Simulation summary

| compound | symmetry | system | functional | remark | result |
|---|---|---|---|---|---|
| monoclinic ZrO2 | P21/c | Ag on Zr's site, charge -3, atom: O with 2 Zr at 1.95 to 2.05 Å and 1 Ag at 2.26 Å, 2.3 Å from the defect | HSE06 ΔSCF on r²SCAN geometries | such values missed their lab check | O 1s binding energy shift with respect to the corresponding site in the pristine bulk -1.16 eV; O 1s XPS chemical shift vs. the mean of all oxygen sites in the defect-free crystal -1.41 eV |
| amorphous oxide with a metal composition of In:Ga:Zn = 4:1:1 | - | O atom (bonded to 2 In and 1 Ga; 2.76 Å from the defect) at interstitial H (charge +1; as a hydroxyl; nearest metals In at 2.5 Å, Zn at 2.5 Å, In at 2.6 Å, In at 2.8 Å and In at 3.0 Å) | DFT-r2SCAN | such values missed their lab check; a learned potential made the glass | ¹⁷O quadrupolar coupling constant C_Q 5.37 MHz; asymmetry ηQ of the quadrupole coupling tensor 0.44 |
| Ti5Si3(0001) slab with one Hf atom substituted at the Si site 2.6 Å below its Si/Ti-terminated surface | - | - | rev-vdW-DF2 | this method missed its lab check on pure metals | reaction energy ΔE for host + Hf(s) → Hf-substituted host + Si(s) 3.40 eV; segregation energy ΔE_seg referenced to a like site 5.1 Å beneath the surface (negative values favour this site) -0.35 eV |
| a free-standing (001) film of 6 cation layers cut from monoclinic (P21/c) Hf0.5Zr0.5O2 | - | Hf and Zr in alternate planes, 2×1 cell, bare, doped with 2 Sm for Hf and 1 O vacancy per 53 Å² cell, dopants in the second cation layer at the face with the lower vacuum level before doping | r²SCAN on r²SCAN+rVV10 geometries | the same calculation in r2SCAN+rVV10 missed its lab check; includes a rearrangement of a face with the dopants in the middle | Sm dopant segregation energy from the center of the film (negative favors segregation) 0.081 eV per Sm |
| ZrO2:(Al,Cl) in the polar Pca2₁ phase, 3.12% cation-site Al and 1.56% anion-site Cl | - | stress-free, one quasi-random Zr31AlO63Cl cell, uniform polarization reversal with the polar and spacer layers swapping roles | r²SCAN+rVV10 | this method missed its lab check; real films switch at far lower fields | intrinsic Ec from the steepest slope of the path (forward) 9.4 MV/cm; intrinsic switching field from the maximum slope of the energy path, backward 5.0 MV/cm |
| solid Mo(iPr-amd)(C3H7N)Cl3 (C3H7N has SMILES CC(C)[N-2]) | - | molecular crystal, space group P21/c, 8 formula units per primitive cell, hypothetical packing copied from the W analogue, an ordered model of a disordered crystal | rev-vdW-DF2 | - | calculated density 1.522 g/cc; lattice repeat distance along the unique axis 13.627 Å |
| MoP | P-6m2 | dissolved Ge, rich limits set by the pure elements or spontaneous vacancies, ignoring other compounds | optB86b-vdW on r²SCAN geometries | the same calculation in r2SCAN missed its lab check | activation energy for P-vacancy-mediated diffusion at equilibrium under Mo-rich conditions, referenced to the most stable site 3.64 eV; activation energy for P-vacancy-mediated diffusion at equilibrium under P-rich conditions, referenced to the most stable site 5.01 eV |
| clean Cu(111) surface after addition of 18.2 Cl/nm² | - | recoil ejection of Cl from the surface, kick along the outward normal to the Cl atom, which has 2 Cl-Cu bonds to the surface and is outermost, 0.66 nm² cell at 0 K | r²SCAN molecular dynamics | not checked against measurements | estimated outward translational energy of the desorbed Cl atom after a recoil of 4.337 eV 0.10 eV; estimated outward translational energy of the desorbed Cl atom after a recoil of 5.645 eV 1.58 eV |
| a-Y2Si2O7 | - | reaction Si-O + NH3 → Si-NH2 + H-O of one molecule with one Si-O bond, at one 1.64 Å bond picked as typical, with the attacked Si bonded to 4 O, and the leaving O to 2 Si and 1 Y at angles of 101° and 121° to the bond, with the molecule beside it, before it reacts | r²SCAN+rVV10 | a learned potential made the glass; other bonds change too | distance of the departing oxygen atom from the attacked silicon atom 1.77 Å; Si–N distance (attacked atom to the molecule's N) 1.93 Å; distance d(N–H) between the molecule's N and the H being transferred 1.06 Å; distance of the transferred hydrogen atom from the leaving oxygen atom 2.26 Å |
| Al3Cu2 | P-3m1 | isolated [10-10] nanowire with a diameter of 0.74 nm, made, 21 atoms per repeat, as Al13Cu8, 300 K, current along the wire | PBEsol on rescaled r²SCAN geometries | not checked against measurements; partly reconstructed from the ideal cut | ballistic Landauer conductance 2.96 G₀; ballistic electrical conductance divided by cross-section area 0.535 ×10¹⁵ S/m²; per-area ballistic conductance ratio (G/A)/(G/A)_bulk 0.905; σ/σ_bulk (same constant τ) 0.438 |
| H2O2-mediated cleavage of the Si-N bond of the silicon nitride cluster model Si(OH)3-N(SiH3)2 in water, the O-O bond of H2O2 staying intact | - | 3 further explicit waters, etchant at 1 mol/L, associative path | r²SCAN-D4/SMD//B3LYP-D4 | this method missed its lab check; in ωB97M-V/SMD it lies below a neighboring minimum, so is no barrier from that side | G(TS1) − G(separated reactants) for Si–O bond formation with H transfer at 25 °C 62.0 kJ mol⁻¹ |
| cubic Y2O3 | Ia-3 | Sn on Y's site, on the Y site with 6 O neighbours at a mean 2.28 Å, net spin 0 μB at charge -1 and 1 μB at charge -2 | DFT-r2SCAN | one charge is never the lowest (negative U); the host also self-traps holes; such values missed their lab check | 0 K emission peak width (FWHM) for capture of a VBM hole by the -2 charge state 0.46 eV |
| amorphous InGaZnO4 with 6.9 OH per nm² | - | N atom (in C8H19N2Ta; bonded to 2 C and Ta) of the adsorbed product of the step O-H* + O-Ta(NtBu)(NEt2)2* → (O)2Ta(NtBu)(NEt2)* + HNEt2 (earlier: Ta(NtBu)(NEt2)3 binds at O-H and loses NEt2 as HNEt2), coverage 0.86 per nm² | HSE06 ΔSCF on r²SCAN+rVV10 geometries | not checked against measurements; one small patch, and a learned potential made the glass; the surface is metastable, as it has a lower form; the product may have lower forms | ΔEB(N 1s) w.r.t. N bonded to 2 C and Ta in gas-phase Ta(NtBu)(NEt2)3 -0.70 eV |
| clean Ge(100)-p(2×2) with buckled dimers | - | C atom (bonded to 2 C and F; one of 2 alike) of intact adsorbed hexafluorobutadiene, coverage 0.78 per nm² | PBEsol ΔSCF on r²SCAN+rVV10 geometries | its lab check passed, but had no case like this; less sure, as electrons probably drifted into a level that the hole pulls down | EB(C 1s) (adsorbate-free surface E_vac = 0, calibrated to one experimental line) 291.55 eV |
| IrSi | Pnma | dissolved K, rich limits set by the pure elements or spontaneous vacancies, ignoring other compounds | PBEsol on r²SCAN geometries | the same calculation in r2SCAN missed its lab check; may not be converged with the cell's size; this route is in doubt | activation energy for Si-vacancy-mediated diffusion at equilibrium under Ir-rich conditions, referenced to the most stable site 2.56 eV; activation energy for Si-vacancy-mediated diffusion at equilibrium under Si-rich conditions, referenced to the most stable site 6.25 eV |
| CH3CH2OH* → CH2CH2OH* + H* on Mo(110) precovered with 1.8 CH2CHCHCH2/nm² | - | 1.12 nm² cell | RPBE//rev-vdW-DF2 | the layer has a lower arrangement that the search missed; any barrier to entering the layer is left out | transition-state level on the energy profile, with the gas-phase reactant as zero 1.08 eV |